{"compound": "tetragonal Ca4Mg", "space_group": "#87", "system": "(1 1 0) surface, 13.6 Å film", "method": "DFT (r2SCAN)", "electronic DOS in a window of about ±0.2 eV centered on the Fermi energy [states/eV per atom]": 1.290}
{"compound": "monoclinic In3Al2SbAs4", "space_group": "#8", "method": "MACE-MPA-0+D3(BJ) (machine-learned potential)", "formation enthalpy [eV per atom]": -0.2}
{"compound": "trigonal CsAgTeCl6", "space_group": "#149", "method": "hybrid DFT (HSE06)", "remark": "doubtful", "electron band mass [m₀]": 1.61}
{"compound": "hexagonal LiBaP", "space_group": "#194", "system": "(11-20) surface, 6.7 Å film", "method": "hybrid DFT (HSE06)", "calculated bandgap energy [eV]": 0.9}
{"compound": "tetragonal AlB2N2P", "space_group": "#119", "system": "(1 0 0) surface, 7.4 Å film", "method": "HISS", "calculated bandgap energy [eV]": 1.4}
{"compound": "B2 MnPd", "system": "Pt incorporated on the Pd sublattice (PtPd), 1 in 16", "method": "WC", "electronic DOS in a window of about ±0.4 eV centered on the Fermi energy [states/eV per atom]": 0.616, "total magnetization of the cell [Bohr magnetons]": 0.000, "maximum spin magnetic moment on a single atom [Bohr magnetons]": 4.004}
{"compound": "tetragonal Fe3Pt2Pd", "space_group": "#123", "method": "EAM (force field)", "bulk modulus [GPa]": 197}
{"compound": "tetragonal Ti5Mn4Fe", "space_group": "#123", "method": "DFT (PBEsol)", "cell volume per atom [Å³/atom]": 13}
{"compound": "Ru3Ga2Al", "system": "(010)-oriented film, about 13 Å thick ({110} on the underlying cubic axes), with Si for the outermost Ga", "method": "DFT (PBEsol)", "calculated bandgap energy [eV]": 0.0}
{"compound": "orthorhombic NbTi3O8", "space_group": "#25", "system": "neutral vacancy on the Ti sublattice (VTi) (site 2 of 3), 24-atom cell", "method": "rev-vdW-DF2", "remark": "doubtful: a missing or small moment may come from starting with too little spin, or none", "electronic DOS in a window of about ±0.4 eV centered on the Fermi energy [states/eV per atom]": 0.669}
{"compound": "orthorhombic HfMnInS3", "space_group": "#63", "system": "neutral vacancy on the In sublattice (VIn), 36-atom cell, from the pure elements", "method": "hybrid DFT (HSE06)", "remark": "not the ground state; doubtful: it includes the strain energy of another functional's geometry", "defect formation energy [eV]": -0.6}
{"compound": "tetragonal Mn2AlSi", "space_group": "#123", "method": "PET-OMat-S (machine-learned potential)", "bulk modulus [GPa]": 166}
{"compound": "tetragonal Yb2H2BrCl", "space_group": "#99", "method": "DFT (r2SCAN)", "Hill shear modulus [GPa]": 21.64, "E_VRH [GPa]": 52.24, "alloy formation enthalpy from the P4/nmm parent compounds YbHCl and YbHBr [meV/atom]": 5.370, "ν (Hill average)": 0.207, "polycrystalline longitudinal elastic wave velocity v_l [km/s]": 2.857, "transverse elastic wave velocity in the polycrystal [km/s]": 1.736}
{"compound": "tetragonal Nb5W4Al", "space_group": "#123", "system": "neutral vacancy on the Nb sublattice (VNb) (next to 4 Al, 6 Nb and 4 W), 40-atom cell", "method": "DFT (PBEsol)", "electronic DOS in a window of about ±0.4 eV centered on the Fermi energy [states/eV per atom]": 0.685}
{"compound": "tetragonal TaPd", "space_group": "#129", "system": "(1 0 0) surface, 9.8 Å film", "method": "r²SCAN+SOC", "E_surf [J m-2]": 2.7}
{"compound": "tetragonal V2Pt", "space_group": "#139", "system": "(1 0 1) surface, 12.9 Å film", "method": "DFT (PBEsol)", "calculated bandgap energy [eV]": 0.0}